compound	symmetry	case	functional	remark	result
monoclinic HfO2	P21/c, #14	S–Nb complex (S_O–Nb_Hf), most stable configuration of each charge state	hybrid DFT (HSE06)	the supercell may bias an open shell's anisotropy; not checked against measurements	lowest principal value of the elastic dipole (positive if it expands the crystal) (charge 0) -3.9 eV; middle principal value of the elastic dipole (positive if it expands the crystal) (charge 0) 4.6 eV; highest principal value of the elastic dipole (positive if it expands the crystal) (charge 0) 19.7 eV
bare tetragonal SrTiO3(001), TiO2-ended	-	recoil ejection of Sr from the surface, single recoil event of 21.69 eV, Sr knocked outward at 0° to the surface normal, starting 1.85 Å below the highest atom, 12 Sr-O bonds to the substrate, 1.21 nm² supercell at 0 K	r2SCAN molecular dynamics	-	rise of the Sr (at 61.48 fs) 3.59 Å; rise of the Sr (at 69.83 fs) 4.04 Å; rise of the Sr (at 80.58 fs) 4.57 Å; rise of the Sr (at 90.57 fs) 5.02 Å; rise of the Sr (at 104.59 fs) 5.55 Å; rise of the Sr (at 121.5 fs) 6.08 Å
α-cristobalite SiO2(101) with 4.9 single silanols per nm²	-	V atom (in C6H16O4V; bonded to 4 O, and to O of the surface) of the adsorbed product of the step O-VO(OiPr)2* + H2O → O-V(OH)2(OiPr)2* (earlier: VO(OiPr)3 binds at O-H and loses OiPr as iPrOH), coverage 0.61 per nm²	r2SCAN+rVV10	the product may have lower forms	shortest bond length V-O 1.73 Å; longest bond length V-O 1.92 Å; bond length V-O (to the surface) 1.83 Å; height above the adsorbate-free surface's top heavy atom 1.4 Å
gaseous AlEt3	-	name: triethylaluminium	G0W0@ωB97X-D3(BJ)//ωB97X-D3(BJ)	not checked against measurements	binding energy of occupied level 8 (counted from the highest, with levels of like energy grouped) 19.9 eV; binding energy of occupied level 9 (counted from the highest, with levels of like energy grouped) 23.7 eV
near-interface Si dangling bond backed by three O, SiO2 on Si0.75Ge0.25(110) strained to Si	-	4.3 Å into the amorphous SiO2 from interface 2, total charge 0, reaction: Si-H + HF → Si-F + H2	RPBE	one path at one site in one model; not checked against measurements	forward barrier 1.60 eV
near-interface O interstitial in the m-HfO2(001)/a-SiO2 stack	-	2.1 Å into the monoclinic HfO2 from interface 1, bonded to 1 O at charge +2, bonded to 1 Hf + 2 Si at charge -2, Fermi level at the VBM of monoclinic HfO2, against O2 molecules	hybrid DFT (HSE06)	one site in one model; includes a wider rearrangement of the stack; the defect moves or rebonds away from this site; not converged with the cell's size; not checked against measurements	formation energy (charge 0) 0.66 eV; formation energy (charge -2) 5.36 eV
adsorbed Ag monomer at a type-B step (triangular microfacet) on Al(111)	-	-	transition-state theory on PBEsol with r2SCAN+rVV10's prefactor	the same calculation in r2SCAN+rVV10 missed its lab check on barriers	rate per path of descending the step by a hop (25 °C) 1.2e+08 s⁻¹; rate per path of descending the step by a hop (100 °C) 8.2e+08 s⁻¹; rate per path of descending the step by a hop (250 °C) 7.2e+09 s⁻¹; rate per path of descending the step by a hop (400 °C) 2.4e+10 s⁻¹
MgZnO2 (Pmc21) with 6.25% of the Mg sites occupied by Sb (1.3×10²¹ cm⁻³)	-	ordered alloy, neutral dopant supercell, cell not relaxed after doping (undoped r2SCAN lattice), m site, no spin-orbit	HSE06 on r2SCAN geometries	this method missed its lab check; another form is close in energy, and other methods may prefer it; the mass is rough, as the band is strongly mixed	optical effective mass of the electrons 0.653 m_e; unscreened plasma energy 1.67 eV
unsupported (100) thin film of fluorite-structured CeO2 (Fm-3m) with 6 cation layers	-	in-plane lattice constants optimized, areas taken before relaxation, unpassivated	r2SCAN+rVV10	not checked against measurements	mean bond length in cation layer 1 (counted from the surface, mean of both faces) 2.243 Å; mean bond length in cation layer 2 (counted from the surface, mean of both faces) 2.339 Å; mean bond length in cation layer 3 (counted from the surface, mean of both faces) 2.339 Å
rutile TiO2 with 2 Sc for Ti and 1 W for Ti in 16 formula units	-	lowest arrangement found, stress-free, space group Cm, the ideal rutile cell's axes a ≤ b	DFT (LDA)	the same calculation in PBEsol on the r2SCAN+rVV10 structure missed its lab check; the rutile cell can't hold a distortion that may lower it	optical permittivity along a 6.96; optical permittivity along b 6.96; optical permittivity along c 8.18
gas-phase dissociation Ir(iPr-amd)(C2H4) → Ir(iPr-amd) + C2H4	-	iPr-amd: N,N'-diisopropylacetamidinato	ωB97M-V//ωB97X-D3(BJ)	not checked against measurements	bond dissociation energy at 0 K 2.54 eV
gas-phase ligand exchange Cu(P(CH3)3)(acac) + SiH3N(CH3)2 → Cu(N(CH3)2)(P(CH3)3) + SiH3OC(CH3)(CHC(CH3)(O))	-	acac: acetylacetonate	PBE0-D3(BJ)//ωB97X-D3(BJ)	not checked against measurements	reaction enthalpy at 298 K 120.6 kJ/mol
N substituting for O near the a-Al2O3/a-InGa3Zn2O8 interface	-	d = 0.7 Å from interface 1 into a-Al2O3, local coordination 3 × Al	HISS	one site in one model; includes a wider rearrangement of the stack; not converged with the cell's size; its depth differs with its charge; the same calculation in HSE06 missed its lab check	effective correlation energy U (charge +2) 0.46 eV
amorphous In-Ga-Zn oxide (In:Ga:Zn = 1:4:1)	-	Ga atom (neighbours O at 1.81, 1.87, 1.93, 2.03 and 2.05 Å; nearest metal Ga at 2.88 Å; 2.51 Å from the defect) at interstitial H (charge +1; as a hydroxyl; nearest metals Ga at 2.5 Å, Ga at 2.5 Å, Ga at 2.8 Å, Ga at 2.8 Å and In at 3.0 Å)	DFT (r2SCAN)	not checked against measurements; a learned potential made the glass; without the cell's charged background, about 0.2 eV higher per unit of positive charge; with the core hole its sign may differ	initial-state Ga 1s binding-energy shift (relative to its element's mean in the defect-free film) -0.28 eV; initial-state Ga 1s binding-energy shift (relative to the same atom without the defect) 0.17 eV
a single Mn adatom on monolayer WSe2 under 1.5% of biaxial tension	-	-	DFT (PBEsol)	the same calculation in r2SCAN+rVV10 missed its lab check on barriers; a closer site of lower spin may have been missed	hopping diffusion barrier in the easiest direction 0.277 eV
pristine Ir(111)	-	band of the antisymmetric C-H stretch of CH3 bonded to C (4 modes per cell) at the reacting site before the step ZnEt* → Zn* + Et* (earlier: ZnEt2 dissociates at its bond to Et), cell area 1.0 nm²	r2SCAN+rVV10	noisy force constants	Cartesian force constant between the bond's two atoms (along the bond) 28.6 eV/Å²
wurtzite ZnO	P63mc	interstitial Pt	hybrid DFT (HSE06)	a lower state may be missing; spin-orbit coupling matters here, and is left out; less sure for a partly filled d or f shell; the host's gap may be too narrow; this method missed its lab check	transition level above valence band (+2/+1) 0.81 eV; transition level below conduction band (+2/+1) 1.73 eV; transition level above valence band (+1/0) 1.52 eV; transition level below conduction band (+1/0) 1.03 eV
gaseous TiF4(NCMe)	-	name: (acetonitrile)tetrafluorotitanium	r2SCAN-D4//ωB97X-D3(BJ)	not checked against measurements; the ion may have a lower form	adiabatic electron affinity (the anion is in loosely held pieces) 1.15 eV
cubic Y2O3	Ia-3, #206	O–Al complex (O_i–Al_Y), most stable configuration of each charge state	hybrid DFT (HSE06)	not checked against measurements	change in formation energy at a hydrostatic volume change of -1.5% (charge +2, Fermi level at the valence band top) -48 meV; change in formation energy at a hydrostatic volume change of +1.5% (charge +2, Fermi level at the valence band top) 39 meV; change in formation energy at -2% biaxial strain in the (001) plane in the most favourable orientation (charge +2, Fermi level at the valence band top) -295 meV; change in formation energy at +2% biaxial strain in the (001) plane in the most favourable orientation (charge +2, Fermi level at the valence band top) 8 meV; change in formation energy at -1% strain under uniaxial stress along [110] in the most favourable orientation (charge +2, Fermi level at the valence band top) -89 meV; change in formation energy at +1% strain under uniaxial stress along [110] in the most favourable orientation (charge +2, Fermi level at the valence band top) -25 meV
breakup of surface-bound CC(O)O into adsorbed CO2 and a C adatom on the (10-15) face of ruthenium already carrying 14.8 oxygen atoms per square nanometer	-	surface cell area 1.35 nm²	harmonic transition-state theory on RPBE//rev-vdW-DF2	the surface itself rearranges; the layer rearranges into a higher form than its reference, and a lower one may exist; the search may have missed a lower arrangement of the layer	log10 of the backward rate constant in s⁻¹ (300 °C, per site at unit coverages) -6.9
Ge-substituted AlSb (F-43m, Sb-site dopant fraction 6.25%, dopant concentration 1.1×10²¹ cm⁻³)	-	neutral dopants in a periodic supercell, lattice constants fixed at the undoped r2SCAN+rVV10 values, without SOC	DFT (r2SCAN)	the same calculation in HSE06 missed its lab check	calculated change in the band gap on doping (between the host-like band edges) -0.046 eV
Mo(110)/a-Al2O3/Mo(110) stack with 6.2 extra O atoms per nm²	-	H on O's site (1.0 Å outside the electrode's outer plane; nearest its centre are H at 0.0 Å, Mo at 1.9 Å and Mo at 2.0 Å) in a stack	PBEsol on r2SCAN geometries	atoms' shifts narrowly missed their lab check; one small model of the interface; the stack has a lower, rebuilt form	initial-state Mo 3d binding-energy shift caused by the defect (one atom 3.3 Å from the defect's centre) 0.00 eV; initial-state Al 2p binding-energy shift caused by the defect (one atom 3.4 Å from the defect's centre) 0.07 eV; initial-state Mo 3d binding-energy shift caused by the defect (one atom 3.6 Å from the defect's centre) -0.01 eV; initial-state O 1s binding-energy shift caused by the defect (one atom 3.6 Å from the defect's centre) -0.02 eV
gaseous AlMe2(NSi2H6)	-	name: (disilylamido)dimethylaluminium	G0W0@ωB97X-D3(BJ)//ωB97X-D3(BJ)	not checked against measurements	binding energy of occupied level 14 (counted from the highest, with levels of like energy grouped) 25.3 eV
the reaction MoO2Br2* + B* → MoO2Br* + BBr* on Mo(321) precovered with 16.2 B per nm²	-	1.11 nm² cell	harmonic transition-state theory on r2SCAN+rVV10//rev-vdW-DF2	the same calculation in rev-vdW-DF2 missed its lab check on clean surfaces' barriers; it may split as it lands; the search may have missed a lower arrangement of the layer; may be too fast, as any rise to the separated fragments isn't counted	log10 of the forward rate constant in s⁻¹ (200 °C, per site at unit coverages) 1.1; log10 of the forward rate constant in s⁻¹ (300 °C, per site at unit coverages) 3.3; log10 of the forward rate constant in s⁻¹ (400 °C, per site at unit coverages) 4.8
rutile TiO2	P42/mnm	Os on Ti's site, charge +3, spin 1/2, about D2h symmetry, nucleus: Ti with 6 O at 1.85 to 2.07 Å, 3.07 Å from the atom with the most spin, mean of 2 alike	r2SCAN on HSE06 geometries	-	net spin on the atom (in its Voronoi cell) 0.014 electrons
amorphous In-Ga oxide (In:Ga = 2:1)	-	O atom (bonded to 3 In and 1 Ga at 2.13 to 2.19 Å), defect-free, quenched sample 8	LAK on r2SCAN geometries	such values missed their lab check; a learned potential made the glass; the sign means little, as η is near 1	quadrupole coupling C_Q of ¹⁷O 3.23 MHz
low-density amorphous InGaZnO4 (4.75 g/cm³)	-	Ga atom (neighbours O at 1.81, 1.86, 1.87 and 1.89 Å; nearest metal Zn at 2.94 Å; 4.55 Å from the defect) at an O vacancy holding one H (charge 0; as H on metal; the missing O was bonded to 2 In and 1 Zn; nearest metals In at 2.1 Å, Zn at 2.5 Å, In at 2.5 Å, Zn at 2.6 Å and Zn at 3.7 Å)	DFT (r2SCAN)	not checked against measurements; a learned potential made the glass; this method's Ga and In couplings were 30 to 70% too small in two measured radicals; the isotropic part lacks core polarization; this form is never the stable one in HSE06	isotropic ⁶⁹Ga hyperfine coupling 84.5 MHz; principal ⁶⁹Ga hyperfine value (smallest in size) 80.2 MHz; principal ⁶⁹Ga hyperfine value (middle in size) 80.6 MHz; principal ⁶⁹Ga hyperfine value (largest in size) 92.8 MHz
amorphous In-Ga-Zn oxide (In:Ga:Zn = 5:1:6)	-	O atom (bonded to 3 In and 1 Zn at 2.03 to 2.34 Å), defect-free, quenched sample 5	r2SCAN with semicore states	such values missed their lab check; a learned potential made the glass	quadrupole coupling C_Q of ¹⁷O -3.30 MHz
Sc/Mo co-doped tetragonal ZrO2 (P42/nmc) with 12.5% Sc and 6.25% Mo on the cation sites	-	unstressed, disorder represented by a single Zr26Sc4Mo2O64 quasirandom cell	r2SCAN+rVV10	not checked against measurements	Hill bulk modulus 186 GPa; Hill shear modulus 67 GPa
hydroxylated α-Al2O3(0001) slab carrying 15.3 bridging OH groups per square nanometer of surface	-	N atom (in a molecule with no bond to the surface; bonded to C and W; one of 2 alike) of intact adsorbed W(NtBu)2(NMe2)2, coverage 0.73 × 10¹⁴ cm⁻²	r2SCAN on r2SCAN+rVV10 geometries	-	Bader charge of N (ground state) -1.25 e; Bader charge of N (with the core hole, counting its charge) -1.13 e; adsorbate's gain of Bader electrons with the core hole (which overstates the charge transfer) 0.06
Si2H6 on hydroxylated β-Ga2O3(010) carrying 5.8 on-top and 5.8 bridging OH groups per square nanometre	-	adsorbed as the whole molecule, 0.73 per square nanometre	HSE06-D3//r2SCAN+rVV10	not checked against measurements	adsorption energy (negative if bound) -0.56 eV
zinc blende SiGe	-	Sb–B complex (Sb_Si–B_Ge), an ordered alloy, charge 0, C3v symmetry, local vibrational mode: the 2nd highest of 3	DFT (r2SCAN)	-	harmonic wavenumber 525 cm-1; harmonic wavenumber (64-site cell, one k-point) 499 cm-1; harmonic wavenumber (¹⁰B in place of ¹¹B at the defect's B) 545 cm-1